First-principles data

Au2CuIn in P-6m2 by PET-OMAD-S (machine-learned potential) => lowest optical-branch frequency at the BZ center (negative for an imaginary mode) 48.26 cm^-1
ordered In$_{0.5}$Al$_{0.5}$P in #115, under uniaxial strain of -1.6% in the [110] direction by GGA-PBEsol => G$_{Hill}$ 38.05 GPa, VRH-averaged elastic modulus E 98.14 GPa, ΔE vs. the undeformed cell 1.243 meV atom⁻¹, applied uniaxial stress (σ > 0 for tension) -1.069 GPa, Poisson's ratio (Hill) 0.290
zinc-blende AlAs in F-43m, +3% uniaxial strain along [001] by GGA-PBE => ΔE vs. the undeformed cell 4.915 meV atom⁻¹, applied uniaxial stress (σ > 0 for tension) 2.299 GPa
L11 CuPt in #166, pressure: 5 GPa by GGA-PBEsol => unit cell dimension a 2.687 angstrom, lattice parameter c 12.60 angstrom, ρ$_{calc}$ 16.36 g/cm³, mean distance to the closest neighbouring atom 2.610 angstrom, shortest center-to-vertex distance in the Pt coordination polyhedron 2.610 angstrom, distance from platinum to the furthest atom in its first coordination sphere 2.687 angstrom [experimental value: CuPt (hongshiite, R-3m) at ambient pressure: density = 15.63 g/cm³; CuPt (L1_1 (rhombohedral, ordered), R-3m) at ambient pressure: a = 2.7, c = 12.9 Å]
TiTaC$_2$ in #123 by revPBE => density of states N(E) averaged over approximately E$_F$ ± 0.2 eV 0.292 states/eV per atom, average band velocity magnitude at E$_F$ 6.869 10⁵ m/s
Al$_2$GaN$_3$ in #156 by GGA-PBEsol => G$_{Hill}$ 113.6 GPa, VRH-averaged elastic modulus E 286.1 GPa, C$_{11}$ 388.3 GPa, C$_{12}$ 120.8 GPa, C$_{13}$ 85.14 GPa
ordered Si$_{0.5}$Ge$_{0.25}$Sn$_{0.25}$ in #42, under uniaxial strain of -0.5% in the [010] direction by r²SCAN => ΔE vs. the undeformed cell 0.180 meV atom⁻¹, applied uniaxial stress (σ > 0 for tension) -0.410 GPa
fcc copper, -2.4% (001) biaxial strain, out-of-plane dimension fixed by GGA-PBEsol => mean distance to the closest neighbouring atom 2.460 angstrom, shortest center-to-vertex distance in the Cu coordination polyhedron 2.460 angstrom, distance from copper to the furthest atom in its first coordination sphere 2.490 angstrom
zinc-blende ZnS in F-43m by HSE06@PBE => computed electronic band gap 3.40 eV [experimental value: band gap = 3.54 eV (β, 300 K)]
Zn$_2$BeS$_3$ in #156 by PET-OMat-S+D3(BJ) (machine-learned potential) (remark: without LO-TO splitting) => highest-frequency Γ mode without LO–TO splitting 596 cm^-1
B20 GaPt by PET-OMAD-S (machine-learned potential) => volume per atom 14.7 Å³/atom
Al$_2$InN$_3$ in #119, biaxially strained by -1.5% in the (001) plane by PET-OMat-S (machine-learned potential) => average lattice thermal conductivity at 300 K 88.32 W m⁻¹ K⁻¹, κ$_L$ perpendicular to c at 300 K 108.5 W m⁻¹ K⁻¹, κ$_l$,avg (300 K, no isotope scattering) 88.88 W m⁻¹ K⁻¹